Sn₂AgBaS₄ [Cmcm] by r2SCAN+rVV10 => (ρλ)_max (worst transport axis) 62.4 ×10⁻¹⁶ Ω m²
kingite (Al₃(PO₄)₂F₃·7H₂O) by r2SCAN+rVV10 => stiffness coefficient c11 105 GPa, stiffness coefficient c12 29.1 GPa, stiffness coefficient c13 48.1 GPa, stiffness coefficient c22 77.2 GPa, stiffness coefficient c23 35.7 GPa, stiffness coefficient c33 141 GPa